Relaxed structures from a DFT study of interstitial Ta at the perfect 60° dislocation in Si (Fd-3m)

They can include metastable forms and reference structures, such as a clean host or a free molecule. Learned potentials proposed many of the starting structures, and made any amorphous part.

The defect in the dipole's cell (Si576Ta, charge +1), relaxed in r2SCAN:
577
Lattice="18.2425 -18.9558 -1.0481 21.6862 18.9558 0.6063 0 0 15.3992" pbc="T T T"
Si 23.805 -0.402 -0.184
Si 25.952 0.437 -0.178
Si 17.612 -2.759 -0.062
Si 19.835 -16.2 0.013
Si 22.116 -15.404 0.024
Si 20.033 -6.722 0.05
Si 22.242 -5.927 0.048
Si 15.466 -3.596 0.007
Si 22.054 -3.565 -0.027
Si 28.902 -3.351 -0.02
Si 24.249 -2.74 0.01
Si 15.532 -15.396 0.067
Si 15.655 -13.055 0.138
Si 22.272 -13.038 0.071
Si 24.542 -12.278 0.11
Si 17.857 -12.236 0.089
Si 17.889 -9.882 0.107
Si 24.577 -9.888 0.105
Si 20.097 -9.082 0.081
Si 13.494 -6.832 0.146
Si 26.802 -6.678 0.112
Si 15.634 -5.948 0.087
Si 29.03 -5.78 0.141
Si 11.295 -3.182 0.142
Si 13.537 -9.149 0.177
Si 26.826 -9.092 0.16
Si 11.338 -9.877 0.345
Si 10.892 -0.933 0.33
Si 31.857 -2.496 0.371
Si 9.124 -6.147 0.481
Si 38.825 -0.422 0.522
Si 32.413 -0.235 0.479
Si 34.642 0.49 0.509
Si 6.911 -6.791 0.603
Si 9.141 -3.86 0.587
Si 35.008 2.8 0.741
Si 4.996 -2.75 0.756
Si 30.784 3.862 0.934
Si 33.026 6.774 0.887
Si 5.441 -0.413 0.969
Si 7.714 0.31 1.037
Si 1.168 0.413 0.979
Si 30.808 6.145 1.013
Si 8.403 2.62 1.133
Si 28.596 9.857 1.139
Si 29.081 0.879 1.188
Si 28.645 3.132 1.34
Si 10.841 3.293 1.341
Si 10.839 5.747 1.294
Si 26.448 6.783 1.317
Si 13.082 9.067 1.31
Si 26.403 9.109 1.296
Si 24.305 13.061 1.348
Si 17.673 5.916 1.431
Si 24.296 5.928 1.39
Si 13.09 6.64 1.357
Si 19.885 6.711 1.43
Si 19.835 9.074 1.4
Si 15.339 9.865 1.372
Si 22.048 9.875 1.375
Si 22.099 12.234 1.396
Si 15.392 12.262 1.371
Si 17.67 13.024 1.415
Si 24.466 15.413 1.42
Si 15.617 2.73 1.493
Si 22.304 2.748 1.538
Si 17.825 3.551 1.513
Si 24.458 3.575 1.469
Si 17.878 15.389 1.488
Si 20.154 16.192 1.487
Si 13.969 -0.455 1.674
Si 20.526 -0.411 1.725
Si 16.107 0.392 1.662
Si 22.704 0.408 1.735
Si 27.19 -0.312 1.752
Si 18.773 -15.395 1.95
Si 18.731 -3.568 1.883
Si 25.52 -3.505 1.939
Si 14.368 -2.805 1.926
Si 20.909 -2.759 1.876
Si 27.767 -2.63 1.946
Si 16.539 -16.229 1.976
Si 18.934 -13.035 2.005
Si 21.171 -12.237 1.998
Si 21.213 -9.87 2.006
Si 16.792 -9.095 2.038
Si 23.45 -9.083 2.021
Si 16.728 -6.742 2.013
Si 23.404 -6.703 1.983
Si 18.91 -5.927 1.968
Si 25.637 -5.889 2.017
Si 12.359 -3.908 2.047
Si 14.582 -12.255 2.072
Si 14.609 -9.92 2.098
Si 27.965 -9.918 2.105
Si 30.198 -6.598 2.11
Si 12.431 -6.19 2.123
Si 32.5 -5.879 2.231
Si 10.234 -9.163 2.309
Si 32.683 -3.498 2.331
Si 31.216 0.712 2.273
Si 10.226 -6.863 2.368
Si 35.019 -2.752 2.36
Si 8.124 -2.954 2.547
Si 35.529 -0.418 2.45
Si 37.797 0.39 2.462
Si 5.865 -5.97 2.552
Si 5.94 -3.643 2.649
Si 33.974 3.627 2.683
Si 10.845 -0.899 2.775
Si 31.771 2.941 2.774
Si 34.061 5.955 2.782
Si 2.206 -0.401 2.904
Si 4.49 0.404 2.94
Si 8.567 -0.671 2.958
Si 4.961 2.742 2.996
Si 29.712 6.832 2.986
Si 29.695 9.134 3.041
Si 7.304 3.465 3.06
Si 7.419 5.857 3.092
Si 27.552 6.034 3.237
Si 9.706 6.602 3.195
Si 11.95 9.917 3.208
Si 25.314 9.917 3.217
Si 12.147 2.628 3.321
Si 14.282 5.883 3.303
Si 16.517 6.697 3.343
Si 23.191 6.723 3.314
Si 16.479 9.077 3.307
Si 23.137 9.077 3.292
Si 18.72 9.861 3.325
Si 18.776 12.229 3.337
Si 25.347 12.247 3.255
Si 21.018 13.027 3.332
Si 25.555 2.788 3.413
Si 14.391 3.5 3.382
Si 21.171 3.56 3.444
Si 27.644 3.708 3.366
Si 21.005 5.918 3.36
Si 21.213 15.387 3.4
Si 23.452 16.216 3.378
Si 12.684 0.309 3.502
Si 18.987 2.752 3.459
Si 17.213 -0.42 3.629
Si 19.376 0.405 3.621
Si 23.918 -0.395 3.677
Si 26.089 0.479 3.678
Si 22.09 -3.556 3.812
Si 17.618 -2.763 3.797
Si 24.305 -2.743 3.832
Si 19.834 -16.196 3.864
Si 15.48 -15.426 3.907
Si 22.114 -15.394 3.873
Si 22.274 -13.028 3.921
Si 17.844 -12.249 3.938
Si 20.096 -9.084 3.93
Si 20.039 -6.72 3.896
Si 15.632 -5.954 3.943
Si 22.25 -5.923 3.895
Si 15.475 -3.6 3.853
Si 11.217 -2.999 3.855
Si 15.635 -13.073 3.977
Si 24.546 -12.265 3.958
Si 17.885 -9.889 3.956
Si 24.588 -9.873 3.954
Si 26.842 -9.073 4.012
Si 26.827 -6.648 3.965
Si 29.079 -5.759 4.023
Si 29.071 -3.314 3.954
Si 13.541 -9.181 4.056
Si 13.506 -6.871 4.051
Si 11.335 -9.902 4.201
Si 31.498 -2.631 4.199
Si 32.089 -0.304 4.216
Si 9.133 -6.098 4.32
Si 34.426 0.418 4.335
Si 6.921 -6.76 4.447
Si 9.134 -3.8 4.412
Si 38.825 -0.428 4.374
Si 5.023 -2.753 4.624
Si 34.939 2.742 4.571
Si 33.016 6.747 4.742
Si 1.15 0.419 4.821
Si 30.806 3.783 4.776
Si 5.544 -0.426 4.862
Si 30.804 6.082 4.866
Si 7.886 0.288 4.976
Si 8.436 2.626 4.994
Si 28.598 9.888 4.989
Si 10.845 5.753 5.148
Si 26.426 6.847 5.126
Si 26.395 9.158 5.125
Si 10.857 3.302 5.199
Si 24.296 5.938 5.236
Si 13.093 6.647 5.206
Si 13.08 9.076 5.157
Si 15.338 9.869 5.221
Si 22.049 9.875 5.225
Si 22.1 12.235 5.249
Si 15.384 12.263 5.218
Si 24.313 13.052 5.209
Si 15.606 2.731 5.34
Si 28.722 2.971 5.317
Si 24.445 3.584 5.324
Si 17.669 5.914 5.282
Si 19.884 6.709 5.282
Si 19.835 9.074 5.252
Si 17.664 13.023 5.261
Si 17.855 15.388 5.326
Si 24.484 15.409 5.286
Si 20.136 16.188 5.33
Si 22.297 2.753 5.381
Si 17.821 3.546 5.362
Si 13.836 -0.499 5.496
Si 16.001 0.382 5.495
Si 22.707 0.41 5.545
Si 20.542 -0.412 5.553
Si 18.746 -3.57 5.731
Si 20.927 -2.76 5.714
Si 27.242 -0.324 5.673
Si 16.519 -16.231 5.815
Si 18.76 -15.401 5.797
Si 21.167 -12.24 5.848
Si 23.405 -6.705 5.833
Si 18.92 -5.929 5.817
Si 12.284 -3.739 5.809
Si 25.525 -3.509 5.788
Si 14.366 -2.808 5.763
Si 27.774 -2.642 5.842
Si 18.928 -13.04 5.854
Si 14.596 -12.273 5.926
Si 21.212 -9.872 5.856
Si 16.797 -9.094 5.888
Si 23.45 -9.084 5.871
Si 16.738 -6.74 5.862
Si 12.381 -6.064 5.939
Si 25.639 -5.89 5.87
Si 14.626 -9.948 5.957
Si 27.969 -9.912 5.957
Si 30.219 -6.606 5.979
Si 10.237 -9.145 6.148
Si 32.509 -5.867 6.088
Si 32.64 -3.477 6.13
Si 10.217 -6.843 6.207
Si 34.991 -2.75 6.196
Si 31.376 0.655 6.223
Si 35.478 -0.416 6.255
Si 37.765 0.388 6.291
Si 5.883 -5.964 6.41
Si 8.19 -2.953 6.421
Si 29.095 0.869 6.398
Si 5.989 -3.634 6.514
Si 34.006 3.626 6.539
Si 31.822 2.934 6.636
Si 34.076 5.952 6.633
Si 2.179 -0.398 6.733
Si 4.447 0.416 6.749
Si 4.958 2.748 6.838
Si 29.709 6.842 6.819
Si 8.774 -0.728 6.915
Si 7.303 3.481 6.901
Si 7.419 5.868 6.937
Si 29.701 9.143 6.879
Si 9.707 6.61 7.044
Si 27.576 3.883 7.124
Si 27.504 6.165 7.054
Si 23.141 9.081 7.143
Si 11.956 9.914 7.067
Si 25.328 9.9 7.085
Si 25.365 12.238 7.115
Si 12.15 2.597 7.179
Si 25.559 2.792 7.249
Si 14.388 3.491 7.235
Si 14.277 5.879 7.154
Si 21.011 5.916 7.211
Si 16.512 6.694 7.193
Si 23.196 6.729 7.164
Si 16.474 9.076 7.157
Si 18.714 9.862 7.175
Si 18.766 12.23 7.187
Si 21.009 13.025 7.181
Si 21.192 15.385 7.244
Si 23.429 16.219 7.217
Si 18.988 2.752 7.308
Si 21.173 3.557 7.295
Si 17.21 -0.416 7.441
Si 12.749 0.282 7.425
Si 19.385 0.404 7.447
Si 23.813 -0.402 7.512
Si 25.952 0.443 7.498
Si 17.608 -2.759 7.631
Si 19.83 -16.201 7.711
Si 22.114 -15.402 7.723
Si 20.038 -6.722 7.747
Si 22.248 -5.925 7.744
Si 15.463 -3.597 7.704
Si 22.088 -3.56 7.659
Si 24.296 -2.739 7.676
Si 15.493 -15.429 7.767
Si 15.639 -13.079 7.835
Si 22.275 -13.033 7.77
Si 24.547 -12.269 7.81
Si 17.844 -12.249 7.788
Si 17.885 -9.89 7.806
Si 24.588 -9.874 7.806
Si 20.096 -9.085 7.78
Si 13.492 -6.833 7.844
Si 26.83 -6.647 7.817
Si 15.632 -5.949 7.785
Si 29.071 -3.301 7.843
Si 11.295 -3.181 7.843
Si 13.536 -9.151 7.875
Si 26.843 -9.073 7.864
Si 29.082 -5.753 7.881
Si 11.338 -9.881 8.043
Si 31.514 -2.625 8.049
Si 10.893 -0.932 8.031
Si 32.24 -0.328 8.14
Si 9.125 -6.144 8.182
Si 38.804 -0.423 8.217
Si 34.513 0.402 8.219
Si 6.912 -6.792 8.306
Si 9.142 -3.859 8.289
Si 34.961 2.735 8.428
Si 5 -2.75 8.454
Si 30.802 3.834 8.596
Si 33.026 6.769 8.58
Si 5.445 -0.414 8.667
Si 7.717 0.31 8.736
Si 1.156 0.411 8.676
Si 30.814 6.121 8.703
Si 29.046 0.903 8.846
Si 8.405 2.621 8.832
Si 28.597 9.857 8.843
Si 28.646 3.152 9.026
Si 10.842 3.294 9.04
Si 10.839 5.748 8.994
Si 26.439 6.804 9.034
Si 13.08 9.07 9.013
Si 26.399 9.124 9.008
Si 24.305 13.059 9.048
Si 17.672 5.918 9.13
Si 24.292 5.937 9.09
Si 13.09 6.642 9.058
Si 19.884 6.711 9.128
Si 19.834 9.074 9.098
Si 15.338 9.868 9.074
Si 22.047 9.874 9.074
Si 22.097 12.233 9.093
Si 15.385 12.263 9.072
Si 17.661 13.026 9.117
Si 24.471 15.411 9.116
Si 15.617 2.73 9.191
Si 22.301 2.751 9.236
Si 17.824 3.551 9.211
Si 24.451 3.587 9.163
Si 17.835 15.395 9.169
Si 20.126 16.19 9.18
Si 13.97 -0.455 9.373
Si 20.522 -0.41 9.42
Si 27.174 -0.289 9.447
Si 16.107 0.392 9.359
Si 22.698 0.409 9.423
Si 18.767 -15.396 9.647
Si 18.729 -3.569 9.57
Si 25.517 -3.5 9.635
Si 14.368 -2.806 9.625
Si 20.906 -2.759 9.55
Si 16.53 -16.23 9.672
Si 18.932 -13.036 9.702
Si 21.169 -12.237 9.696
Si 21.214 -9.87 9.704
Si 16.79 -9.097 9.736
Si 23.45 -9.081 9.72
Si 16.726 -6.745 9.71
Si 23.406 -6.702 9.68
Si 18.908 -5.928 9.662
Si 25.639 -5.885 9.717
Si 12.359 -3.91 9.746
Si 27.752 -2.6 9.708
Si 14.579 -12.261 9.768
Si 14.607 -9.925 9.795
Si 27.965 -9.919 9.809
Si 30.205 -6.608 9.839
Si 12.43 -6.192 9.822
Si 10.233 -9.167 10.005
Si 32.502 -5.891 9.952
Si 32.648 -3.507 9.957
Si 31.179 0.699 9.962
Si 10.225 -6.866 10.067
Si 35 -2.749 10.063
Si 35.507 -0.419 10.145
Si 8.125 -2.953 10.248
Si 37.782 0.39 10.161
Si 5.864 -5.969 10.252
Si 5.941 -3.642 10.349
Si 33.972 3.615 10.37
Si 10.846 -0.9 10.476
Si 31.775 2.92 10.454
Si 34.059 5.945 10.474
Si 2.209 -0.401 10.595
Si 4.492 0.404 10.635
Si 8.569 -0.671 10.658
Si 4.962 2.742 10.693
Si 29.716 6.813 10.677
Si 29.697 9.119 10.739
Si 7.305 3.466 10.758
Si 7.42 5.857 10.791
Si 27.553 6.03 10.941
Si 9.707 6.601 10.895
Si 11.951 9.91 10.921
Si 25.31 9.923 10.926
Si 12.147 2.627 11.02
Si 14.283 5.881 11.002
Si 16.517 6.697 11.043
Si 23.187 6.725 11.016
Si 16.479 9.078 11.008
Si 23.135 9.079 10.993
Si 18.72 9.861 11.024
Si 18.775 12.229 11.035
Si 25.346 12.251 10.96
Si 21.018 13.026 11.03
Si 25.547 2.806 11.107
Si 14.393 3.498 11.081
Si 21.168 3.56 11.143
Si 27.651 3.697 11.059
Si 21.002 5.918 11.06
Si 21.212 15.386 11.083
Si 23.452 16.216 11.068
Si 12.686 0.308 11.202
Si 18.985 2.751 11.158
Si 17.211 -0.422 11.327
Si 19.374 0.404 11.319
Si 23.897 -0.387 11.373
Si 26.063 0.501 11.357
Si 22.05 -3.56 11.494
Si 17.62 -2.766 11.491
Si 24.249 -2.741 11.498
Si 19.837 -16.195 11.557
Si 15.489 -15.415 11.609
Si 22.114 -15.395 11.569
Si 22.272 -13.03 11.618
Si 17.846 -12.246 11.636
Si 20.094 -9.086 11.627
Si 20.032 -6.722 11.592
Si 15.631 -5.958 11.64
Si 22.241 -5.925 11.587
Si 15.475 -3.603 11.55
Si 11.218 -3.001 11.556
Si 15.637 -13.065 11.675
Si 24.543 -12.27 11.656
Si 17.883 -9.888 11.654
Si 24.581 -9.88 11.653
Si 26.833 -9.084 11.714
Si 13.504 -6.877 11.749
Si 26.813 -6.663 11.665
Si 29.052 -5.765 11.74
Si 28.943 -3.337 11.729
Si 13.536 -9.189 11.754
Si 11.329 -9.913 11.897
Si 31.667 -2.64 11.927
Si 32.144 -0.258 11.907
Si 9.133 -6.1 12.019
Si 6.921 -6.763 12.145
Si 9.134 -3.801 12.112
Si 38.839 -0.428 12.058
Si 34.469 0.449 12.06
Si 5.021 -2.751 12.321
Si 34.946 2.767 12.272
Si 33.01 6.731 12.435
Si 1.159 0.42 12.513
Si 30.804 3.747 12.457
Si 5.543 -0.426 12.559
Si 30.797 6.058 12.566
Si 7.885 0.289 12.675
Si 8.436 2.626 12.692
Si 28.599 9.883 12.684
Si 10.846 5.75 12.847
Si 26.429 6.838 12.829
Si 26.396 9.152 12.828
Si 10.857 3.3 12.898
Si 24.293 5.94 12.936
Si 13.095 6.64 12.907
Si 13.084 9.065 12.86
Si 15.34 9.865 12.926
Si 22.048 9.875 12.926
Si 22.1 12.235 12.947
Si 15.393 12.261 12.929
Si 24.311 13.057 12.91
Si 15.606 2.728 13.04
Si 28.742 2.883 12.987
Si 24.44 3.586 13.024
Si 17.669 5.912 12.982
Si 19.883 6.708 12.982
Si 19.835 9.073 12.951
Si 17.672 13.02 12.965
Si 17.881 15.384 13.003
Si 24.481 15.412 12.982
Si 20.155 16.187 13.016
Si 22.292 2.755 13.082
Si 17.821 3.544 13.063
Si 13.837 -0.502 13.196
Si 16.002 0.379 13.196
Si 22.699 0.413 13.248
Si 20.536 -0.412 13.255
Si 18.739 -3.571 13.431
Si 20.917 -2.76 13.414
Si 27.184 -0.332 13.352
Si 16.539 -16.217 13.512
Si 18.775 -15.395 13.494
Si 21.169 -12.24 13.547
Si 23.383 -6.713 13.529
Si 18.918 -5.929 13.516
Si 12.286 -3.742 13.509
Si 25.348 -3.535 13.479
Si 14.369 -2.811 13.463
Si 27.551 -2.685 13.491
Si 18.932 -13.035 13.552
Si 14.596 -12.272 13.626
Si 21.207 -9.873 13.554
Si 16.796 -9.094 13.587
Si 23.443 -9.092 13.569
Si 16.736 -6.74 13.562
Si 12.381 -6.068 13.638
Si 25.615 -5.908 13.565
Si 14.624 -9.947 13.656
Si 27.968 -9.916 13.656
Si 30.218 -6.609 13.673
Si 10.235 -9.153 13.846
Si 32.517 -5.86 13.795
Si 32.835 -3.48 13.84
Ta 30.351 -1.783 13.846
Si 10.216 -6.848 13.905
Si 35.113 -2.728 13.9
Si 31.445 0.696 13.927
Si 35.551 -0.393 13.953
Si 37.817 0.401 13.985
Si 5.882 -5.964 14.107
Si 8.187 -2.953 14.12
Si 5.985 -3.633 14.212
Si 29.101 0.759 14.167
Si 34.01 3.635 14.247
Si 34.069 5.962 14.335
Si 2.182 -0.396 14.429
Si 4.449 0.416 14.447
Si 31.801 2.997 14.372
Si 4.959 2.748 14.536
Si 29.708 6.833 14.514
Si 8.771 -0.728 14.615
Si 7.304 3.48 14.599
Si 7.418 5.867 14.636
Si 29.697 9.137 14.575
Si 27.516 6.115 14.738
Si 9.707 6.607 14.743
Si 27.599 3.817 14.806
Si 23.142 9.08 14.844
Si 11.961 9.911 14.763
Si 25.328 9.9 14.784
Si 25.364 12.239 14.814
Si 12.149 2.595 14.879
Si 25.555 2.782 14.944
Si 14.389 3.488 14.935
Si 14.279 5.874 14.855
Si 21.011 5.916 14.911
Si 16.513 6.691 14.894
Si 23.197 6.727 14.867
Si 16.477 9.071 14.858
Si 18.717 9.858 14.875
Si 18.774 12.226 14.887
Si 21.014 13.025 14.881
Si 21.198 15.385 14.94
Si 23.432 16.222 14.915
Si 18.988 2.75 15.009
Si 21.173 3.556 14.998
Si 17.21 -0.416 15.144
Si 12.749 0.281 15.125
Si 19.386 0.403 15.152
